Simulation summary

At the HSE level, CaAl2SiSn (P3m1, no. 156) shows a B0 of 56 GPa. At the HSE level, LiIn2AlCl6 (lithium indium aluminum chloride) (Fm-3m, no. 225) shows a mean atomic volume of 23.8 Å3/atom. According to GGA-PBEsol, HfIrCo4 (F-43m) has a lowest zone-center optical phonon frequency (negative if imaginary) of 124.2 cm-1. According to r²SCAN, MnHgCl2 (manganese mercury chloride) (C2/m, no. 12) has a formation energy from the elements of -1.18 eV atom⁻¹. At the PBEsol+SOC level, Co3CuAl2 intermetallic (P4mm, no. 99) shows a total magnetic moment per atom of 0.40 μ_B/atom. According to GGA-PBEsol, La4Ti2MgZnN2 (I4/mmm, no. 139) has a B0 of 75 GPa. At the GGA-PBEsol level, ZrIrCu intermetallic (Cmcm, no. 63) (at 10 GPa) shows a lowest zone-center optical phonon frequency (negative if imaginary) of 95.05 cm-1. According to r²SCAN, Ba3Al4O9 (barium aluminum oxide) (R-3m, no. 166) has a total (electronic + ionic) dielectric constant of 17.2. At the MS-PBEl level, VWSi2C4 (P3m1, no. 156) shows a mean atomic volume of 11.2 Å3/atom. According to HSE, WVRu6 intermetallic (P-6m2, no. 187) has a calculated Eg of 0.00 eV. According to RPA@r2SCAN, NbTiCN (R3m) has a formation energy from the elements of -1.14 eV atom⁻¹. At the AM05+U level, HfPt2O6 (hafnium platinum oxide) (P-31m, no. 162) (remark: doubtful) shows an effective mass of electrons of 0.81 m_0. At the r²SCAN level, Mn2Co3Ga (Cmmm) shows a mean atomic volume of 11.5 Å3/atom. At the WC level, CsRbZn2I6 (Cm) (remark: doubtful: it includes the strain energy of another functional's geometry) shows an energy relative to the composition-weighted average of CsZnI3 and RbZnI3 in their Cmc21 forms of 0.119 meV per atom. At the r²SCAN level, Rb2PdH6 (Fm-3m) (-1.6% uniaxial strain along [110]) (remark: without LO-TO splitting) shows a top zone-centre optical mode of 1970 cm-1. At the WC level, MgHgS2 (magnesium mercury sulfide) (R-3m, no. 166) (at 4 GPa) shows a calculated lowest direct bandgap of 1.845 eV. At the GGA-PBEsol level, BaPtPb3 intermetallic (I4mm, no. 107) shows a mean atomic volume of 29.2 Å3/atom. At the HSE06+D3 level, LiH3SO (C2/m, no. 12) shows a mean atomic volume of 11.4 Å3/atom. According to rMS-RPBEl, WZnAl2 intermetallic (I-4m2, no. 119) has a mean atomic volume of 14.6 Å3/atom. At the MACE-MPA-0 (machine-learned potential) level, NaLi2As (R3m) shows a mean atomic volume of 21.7 Å3/atom. According to vdW-DF2, RbLiBr2 (Immm) (+0.75% uniaxial strain along [100]) has a strain energy per atom of 0.091 meV per atom and a stress along the uniaxial loading direction (positive for tension) of 0.166 GPa. According to SCAN, HfAuCuZn intermetallic (F-43m, no. 216) has a density of states N(E) averaged over approximately EF ± 0.2 eV of 0.322 states/eV per atom and an average Fermi velocity of 6.150 10⁵ m/s. According to GGA-PBEsol, Gd3GaO (gadolinium gallium oxide) (P-4m2, no. 115) (on the lattice of Gd3AlO) has a total magnetic moment per atom of 0.00 μ_B/atom. According to PET-MAD-S 1.6 (machine-learned potential), Ru2CuAl3 (P3m1) has a VRH shear modulus G of 90.72 GPa, an E_Hill of 228.1 GPa, an elastic stiffness c11 of 289.6 GPa, an elastic stiffness c12 of 95.50 GPa, an elastic stiffness c13 of 81.24 GPa and an elastic stiffness c33 of 315.2 GPa.